DFT results

Q: What does DFT-PBEsol give for a (1 1 0) slab of YSc2N3 (space group I4/mmm) (slab thickness = 4.6 Å)?
A: The ionisation energy is 2.96 eV.

Q: What does optB88-vdW give for a sheet of Re3Se4Cl (space group P-1) (1 layer thick)?
A: The ionisation energy is 6.43 eV.

Task: estimate the HSE06@PBE result for the (110) surface of SnS (space group Pnma) (9.4 Å film).
Answer: ionisation energy 5.29 eV
When SnS (Pnma) is measured, the ionisation energy is 4.71 eV (single crystal, 300 K, XPS).

Task: estimate the HSE03 result for a (1 1 1) slab of antifluorite Li2S (space group Fm-3m) (slab thickness = 16.5 Å).
Answer: ionisation energy 5.22 eV